Computed values

a free-standing (011) film of 5 cation layers cut from non-polar orthorhombic (Pbcn) ZrO2, indexed on a 5.0 × 5.6 × 5.2 Å cell, bare by one-shot HSE06 on r2SCAN+rVV10 orbitals and geometries (remark: not checked against measurements; the Pbcn crystal isn't quite a minimum; it may have no barrier to the lower form; only metastable) -> E_surf (mean of both faces) 1.59 J m-2, relative energy with the bulk monoclinic (P21/c) phase set to zero 870.6 meV per cation
a free-standing (100) film of 12 cation layers cut from tetragonal (P42/nmc) Hf0.5Zr0.5O2, indexed on a 3.6 × 3.6 × 5.2 Å cell, Hf and Zr in alternate planes, bare by r2SCAN on r2SCAN+rVV10 geometries (remark: not checked against measurements; it may have no barrier to the lower form; only metastable) -> E_surf (mean of both faces) 1.53 J m-2, relative energy with the bulk monoclinic (P21/c) phase set to zero 408.4 meV per cation, magnitude of the vacuum-level step across the film 0.84 eV
unsupported (110) nanosheet comprising 8 cationic layers of m-HfO₂ (P21/c), 2 F in place of one O, substitution density 2 per 38 Å² on each surface by LDA on r2SCAN+rVV10 geometries (remark: not checked against measurements) -> E_surf (mean of both faces, relative to the crystal and free HF and H2O at 0 K) -0.25 J m-2, E_rel w.r.t. bulk monoclinic P21/c, HF(g) and H₂O(g) at 0 K -73.3 meV per cation, energy of the exchange reaction between the bare film and HF, evolving H₂O, per O replaced by 2 F (negative if exothermic) -2.325 eV, magnitude of the vacuum-level step across the film 0.00 eV